Calculated properties

Calculations on CdI2-type GeI2 [P-3m1] (+1.5% biaxial strain in the (0001) plane) with rVV10 yield a minimum optical phonon frequency ω_min at the Γ point (imaginary modes negative) of 54.67 1/cm. With MACE-MPA-0+D3(BJ) (machine-learned potential), we obtain for YHBrI [P63mc] (at 3 GPa) a minimum optical phonon frequency ω_min at the Γ point (imaginary modes negative) of 26.53 1/cm. With PET-OMAD-S (machine-learned potential), we obtain for Hf3MoRu2 [P4/mmm, No. 123] a minimum optical phonon frequency ω_min at the Γ point (imaginary modes negative) of 69.01 1/cm. With r2SCAN meta-GGA, we obtain for Cs2AgAuTiS4 [C222, No. 21] (at 2 gigapascals) a minimum optical phonon frequency ω_min at the Γ point (imaginary modes negative) of 30.18 1/cm, an average electronic part of the relative permittivity of 5.219 and a directionally averaged long-wavelength refractive index of 2.285. Calculations on AgCu5 [P4/mmm, No. 123] (at 20 gigapascals) with BEEF-vdW yield a minimum optical phonon frequency ω_min at the Γ point (imaginary modes negative) of 93.47 1/cm. With MACE-MPA-0 (machine-learned potential), we obtain for ordered Ni2Si0.5Ge0.5 [Imma, No. 74] a minimum optical phonon frequency ω_min at the Γ point (imaginary modes negative) of 61.58 1/cm. With MACE-MPA-0+D3(BJ) (machine-learned potential), we obtain for Na2AcLuSe4 [P2/m, No. 10] a minimum optical phonon frequency ω_min at the Γ point (imaginary modes negative) of 49.20 1/cm. With AM05, we obtain for CuAl2-type Ta2Ni a minimum optical phonon frequency ω_min at the Γ point (imaginary modes negative) of 91.27 1/cm.